DFT results

Calculations on a neutral platinum vacancy (site 2 of 4) in tetragonal InPt₉Zn₂ [P4/mmm, tetragonal] (supercell size: 24 atoms) with WC yield a density of states within about 0.4 eV of the Fermi energy of 0.766 states/eV per atom.
Calculations on a film, in (100) orientation, of Ag₂CuMg (~10 Å slab cut parallel to the {110} planes of the tetragonal parent structure) with DFT (PBEsol) yield an a of 4.016 angstrom, a lattice parameter b of 7.747 angstrom, a mean nearest-neighbour (NN) spacing of 2.730 angstrom and a vertical distance between the top and bottom atoms of 8.241 angstrom.
With PET-OMAD-S (machine-learned potential), we obtain for cadmium at the indium position in tetragonal Ag₃InMg₄ [P4/mmm, tetragonal] (1 of 4 replaced) a substitution energy of -0.1 eV.
With HSE12s, we obtain for the (110) tetragonal C₂Hf₂N₃Zr₃ surface [I4/mmm, tetragonal] (9.2-Å-thick slab) a density of states within about 0.2 eV of the Fermi energy of 0.167 states/eV per atom.
With HSE06 hybrid DFT, we obtain for the (100) tetragonal CHfNZr surface [I4̄m2, tetragonal] (11.5-Å-thick slab) (remark: doubtful) a density of states within about 0.2 eV of the Fermi energy of 0.143 states/eV per atom.
Calculations on cubic Ba₄Ge₃SiSr₄ [P4̄3m, cubic] with r2SCAN meta-GGA yield a ΔE_mix vs. F4̄3m BaSrSi and F4̄3m BaSrGe of -0.013 meV per atom.
Calculations on neutral antisite antimony on the arsenic sublattice (site 5 of 5) in monoclinic Al₅As₅InSb [Cm, monoclinic] (supercell size: 36 atoms) with r2SCAN meta-GGA yield an average outward displacement of the defect's nearest neighbors of 0.137 angstrom and a largest displacement of a host atom of 0.149 angstrom.
Calculations on magnesium at the indium position in cubic AgInZr₆ [Pm3̄, cubic] (1 of 4 replaced) with vdW-DF2 (remark: doubtful: it includes the strain energy of another functional's geometry) yield a substitution energy of 0.6 eV.
Calculations on S substituting for P (next to 1 Al and 3 Ga) in GaAl2PAs2 [P3m1] (1 in 8) with HSE06 hybrid DFT yield a theoretical energy gap between occupied and unoccupied states of 0.000 eV.
Calculations on trigonal RhRu [P3̄m1, trigonal] with r2SCAN meta-GGA yield a volume per atom of 14 Å^3/atom.
With SOGGA11, we obtain for fluorine at the oxygen position (4-fold site) in monoclinic Cu₂O₄SiZn [C2/m, monoclinic] (1 of 16 replaced) (remark: doubtful: it includes the strain energy of another functional's geometry) a substitution energy of 0.7 eV.
With r2SCAN+D4, we obtain for a neutral sodium vacancy in orthorhombic Br₄HgNa₂ [Cmmm, orthorhombic] (supercell size: 28 atoms) a theoretical largest gap near EF of 2.324 eV and a theoretical energy gap between occupied and unoccupied states of 0.000 eV.